First-principles data

## SbAsS3 (Pnma), (001) surface, ending in S over AsS, from the bulk band edges
r²SCAN+rVV10 results
conduction band minimum below the vacuum level: 4.1 eV

## Co2(TeO3)F2 (Pnma), (010) surface, ending in half a plane of TeO over O, from the bulk band edges
HSE06 results
conduction band minimum below the vacuum level: 1.9 eV

## MgTi11O20 (Cm), (010) face, 2 O termination above Ti2O2, Ti2O2, 2 O and MgTiO2, from the bulk band edges
r²SCAN+U results
conduction band minimum below the vacuum level: 3.8 eV

## Ag2InAlSe4 (I-4), (102) face, Se termination above Ag2InAlSe2, from the bulk band edges
r²SCAN+rVV10 results
conduction band minimum below the vacuum level: 4.8 eV

## PbCl2-type BaBrCl (Pnma), (101) face, Br termination above Ba, from the bulk band edges
HSE06 results
conduction band minimum below the vacuum level: 2.2 eV

## AlNb4Te4Se4 (F-43m), (100) face, Te2Se termination above Se, from the bulk band edges
r²SCAN+rVV10 results
conduction band minimum below the vacuum level: 5.0 eV

## Sr2P4O12·6H2O (P-1), (100) face, OH2 (out of PO3H2) termination above Sr, O, 2 O, PO2 (out of PO3H2) and H, from the bulk band edges
HSE06 results
conduction band minimum below the vacuum level: 0.7 eV

## pyroxene NaMnGe2O6, (110) face, O termination above MnO, from the bulk band edges
HSE06 results
conduction band minimum below the vacuum level: 4.3 eV

## weberite-type Ag2ZnFeF7, (101) face, 2 F termination above 2 F and AgZn2Fe, from the bulk band edges
r²SCAN+U results
conduction band minimum below the vacuum level: 5.1 eV

## V2SiO4 (Fd-3m), (110) surface, ending in half a plane of V over O, from the bulk band edges
r²SCAN+U results
conduction band minimum below the vacuum level: 2.1 eV

## SrRuF6 (P-1), (10-1) surface, ending in F over F and F, from the bulk band edges
HSE06 results
conduction band minimum below the vacuum level: 5.8 eV

## Ga4SbAs3 (P-43m), (100) face, a half-occupied layer of SbAs termination above 2 Ga, from the bulk band edges
r²SCAN+rVV10 results
conduction band minimum below the vacuum level: 4.5 eV

## Mg3BiSb (P3m1), (10-11) face, Mg termination above Sb, from the bulk band edges
r²SCAN+rVV10 results
conduction band minimum below the vacuum level: 3.2 eV

## Mg4Se3S (Pmn21), (100) face, Mg2SeS termination above Mg2Se2, from the bulk band edges
HSE06 results
conduction band minimum below the vacuum level: 3.0 eV

## Sr6Rh5O15 (R32), (10-11) face, a half-occupied layer of O termination above Sr, from the bulk band edges
HSE06 results
conduction band minimum below the vacuum level: 3.1 eV

## Ba2Nd2Cu2Ti2O11 (P4/mmm), (101) face, a half-occupied layer of Nd termination above CuO2, from the bulk band edges
r²SCAN results
remark: 4f levels left out
conduction band minimum below the vacuum level: 3.8 eV